Calculated properties

r2SCAN predicts that a H–Mg defect pair (H_i–Mg_Hf) in HfZrO4 (hafnium zirconate) (Pc, no. 7) (net spin 0 μB at charge +1 and 1 μB at charge 0) (remark: one charge is never the lowest (negative U); one vibration describes it poorly; the host also self-traps holes; such barriers missed their lab check, and real ones can be far lower) has a classical barrier for hole capture at charge state 0 (configuration-coordinate diagram) of 0.61 eV. LAK on r²SCAN geometries gives an O atom (neighbours Ga at 1.87 Å (which has 4 O), Ga at 1.91 Å (4 O), Ga at 1.92 Å (3 O); 3.22 Å from the defect) at an O vacancy (charge 0; the missing O was bonded to 3 Ga; nearest metals Ga at 1.4 Å, Ga at 1.7 Å, Ga at 2.5 Å, Ga at 3.3 Å and Ga at 3.4 Å) in non-crystalline Ga2O3 (remark: such values missed their lab check; a learned potential made the glass) a ¹⁷O quadrupole coupling constant (C_Q) of 4.38 MHz and an asymmetry ηQ of the quadrupole coupling tensor of 0.79. rev-vdW-DF2//r²SCAN+rVV10 gives the reaction O-SiH2(NEt2)* + O3 → O-SiH(NEt2)(OOOH)* (oxidant's insertion; following O-H* + SiH2(NEt2)2 → O-SiH2(NEt2)* + HNEt2; the grafted Si is bonded to one O of the surface) on α-cristobalite SiO2(101) with 4.9 single Si-OH groups per nm² (1.63 nm² cell) (remark: not checked against measurements) an adsorption energy before reaction (negative if bound) of -0.49 eV, an energy change on going from the separated reactants to the product of -3.27 eV and a best-site reaction energy, separated reactants to product (best of the sites found) of -3.55 eV. PBEsol ΔSCF on r²SCAN+rVV10 geometries gives a surface Zn atom (bonded to 3 O, and to Cl of the adsorbate; level with the adsorbate-free surface's top heavy atom; one of 2 alike) beside intact adsorbed HfCl4 on wurtzite (B4) ZnO with a bare (10-10) surface (coverage 0.75 per nm²) (remark: its lab check passed, but had no case like this; its calibration, in a metal, may not carry over) a Zn 2p3/2 BE (vs. E_vac of the adsorbate-free surface, one-point calibration to experiment) of 1026.36 eV. r2SCAN predicts that Nb_Rh at the Σ3 (112)[1-10] STGB in CsCl-type RhAl (one solute atom per 0.87 nm²) (remark: not checked against measurements) has a Rice-Wang embrittlement energy per solute atom, signed negative for embrittlers and positive for cohesion enhancers, solute not redistributed after cleavage of 0.36 eV, a work of separation with solute minus that without, per area (solute not moved to another surface site after cleavage) of 0.07 J m⁻² and a free-surface segregation energy ΔE_seg^FS in RhAl, relative to the solute on a substitutional bulk site, with the solute where cleavage leaves it (negative = segregation favored) of -0.60 eV. r²SCAN ΔSCF on r²SCAN+rVV10 geometries gives a Cl atom (in ClF, which has no bond to the surface; bonded to F) of reacted ClF3 (split into ClF (with no bond to the surface), CH3F (with CH3 from the slab, with no bond to the surface) and F (on Si)) on CH3-terminated Si(111) (one CH3 per surface Si atom) (coverage 0.87 per nm²) (remark: not checked against measurements; other products may be lower) an initial-state part of BE(Cl 2p3/2) − BE(2p3/2 of Cl bonded to 3 F in ClF3 gas) of -4.83 eV. DD-PBE0 on HSE06 geometries gives Si-site Nb (Nb_Si) in 4H-carborundum (4H polytype, charge 0, spin 1/2, on the quasi-cubic site of Si, about C1 symmetry, nucleus: Si with 4 C at 1.86 to 1.91 Å, 3.03 Å from the atom with the most spin) (remark: not fully relaxed) an integrated spin magnetization in the atom's Voronoi volume of 0.016 electrons. r²SCAN-D4//rev-vdW-DF2 gives solid Zr(C11H19O2)4 (C11H19O2 has SMILES CC(C)C(=O)C=C([O-])CC(C)(C)C) (molecular crystal, space group C2/c, 2 formula units per primitive cell, hypothetical packing copied from the Hf analogue) (remark: the same calculation in rev-vdW-DF2 missed its lab check on differences between like compounds) a sublimation energy excluding zero-point and thermal contributions of 170.0 kJ mol⁻¹, an enthalpy of sublimation at 298 K of 168.0 kJ mol⁻¹ and a dispersion component (D4) of the static energy of sublimation of 131.8 kJ mol⁻¹. ωB97X-D3(BJ) predicts that the reactant complex (RC) for the abstraction SnCl2(g) + CH3(g) → SnCl(g) + CH3Cl(g) (doublet) has a Sn–Cl separation for the bond that undergoes scission in the reaction of 2.33 Å, a Mayer bond order (MBO) of the Sn–Cl bond cleaved during the reaction of 0.97, a C–Cl distance (bond formed in the reaction) of 3.57 Å and a MBO(C–Cl) for the bond formed during the reaction of 0.03. r²SCAN molecular dynamics predicts that the recoil ejection of AlF from the surface of α-Al2O3(1-102) fluorinated with 8.2 nm⁻² terminal F and 8.2 nm⁻² bridging F (kick along the outward normal to the group AlF as a whole, which has 3 Al-O and 2 Al-F bonds to the surface and whose Al lies 1.57 Å below the highest atom, 1.22 nm² cell at 0 K, one trajectory after a recoil of 15.79 eV) has a normal kinetic energy of AlF at 58.6 fs of 4.68 eV, a normal kinetic energy of AlF at 70.55 fs of 4.23 eV, a normal kinetic energy of AlF at 83.02 fs of 3.86 eV and a normal kinetic energy of AlF at 95.68 fs of 3.55 eV. B2GP-PLYP-D3(BJ)//ωB97X-D3(BJ) predicts that gaseous Cu(Me-amd)2 (name: bis(N,N'-dimethylacetamidinato)copper) (remark: not checked against measurements) has a vertical IE of 7.09 eV and a vertical detachment energy of the isomerized anion of 3.03 eV. RPBE//rev-vdW-DF2 predicts that (CH3)2NNH2 on the (110) surface of molybdenum precovered with 1.7 C6H6 species per nm² (1.75 nm² cell) (remark: the same calculation in rev-vdW-DF2 missed its lab check on clean surfaces) has an adsorption energy (negative values indicate binding) of 0.00 eV. G0W0@ωB97X-D3(BJ)//ωB97X-D3(BJ) predicts that gaseous BH3(SMe2) (name: (dimethyl sulfide)trihydridoboron) (remark: not checked against measurements) has a binding energy of occupied level 11 counted down from the HOMO, degenerate levels counted once of 21.0 eV, a binding energy of occupied level 12 counted down from the HOMO, degenerate levels counted once of 23.7 eV and a binding energy of occupied level 13 counted down from the HOMO, degenerate levels counted once of 26.2 eV. r2SCAN predicts that an O atom (bonded to 4 In; 3.89 Å from the defect) at an O vacancy (charge +2; the missing O was bonded to 4 In; nearest metals In at 2.2 Å, In at 2.4 Å, In at 2.5 Å, In at 2.8 Å and Zn at 3.3 Å) in a-InGaZnO (In:Ga:Zn = 3:1:1) (remark: such values missed their lab check; a learned potential made the glass; includes a lasting rearrangement of the glass) has a ¹⁷O quadrupole coupling constant (C_Q) of -2.67 MHz and an asymmetry ηQ of the quadrupole coupling tensor of 0.78. PBE0-D3(BJ)/SMD//B3LYP-D4 gives H3PO4-induced splitting of AlCl2(H2O)-AsH2 (AlAs model cluster) at its Al–As bond under aqueous conditions (3 further explicit waters, etchant at 1 mol/L, a second alternative to the lowest path found, a path on which the metal first binds the new group) (remark: this method missed its lab check; the metal has fewer neighbors than in many solids, so may react far more easily than its film; the metal may hold too few waters; ωB97M-V's barriers on metals are below measured ones) a ΔG‡(25 °C, largest rise from reactants or any earlier minimum) of 33.2 kJ mol⁻¹. HSE06 on r²SCAN geometries predicts that an O atom (neighbours Ga at 1.84 Å (which has 4 O), Ga at 1.85 Å (3 O), Zn at 1.97 Å (4 O); 3.04 Å from the defect) at an O vacancy with one H 4.3 Å away (charge 0; as H on metal; the missing O was bonded to 3 Ga; the metals nearest to the vacant site are Ga at 1.7 Å, Zn at 2.0 Å, In at 2.1 Å, Ga at 3.1 Å and Zn at 3.4 Å) in a-InGaZnO (In:Ga:Zn = 1:4:1) (remark: not checked against measurements; a learned potential made the glass; this form is never the stable one in HSE06) has a Fermi contact coupling A_iso of ¹⁷O of -46.5 MHz, a principal ¹⁷O HFCC (smallest in magnitude) of -31.3 MHz, a ¹⁷O hyperfine principal value (intermediate in magnitude) of -31.9 MHz and a principal value of A(¹⁷O) with the largest magnitude of -76.2 MHz.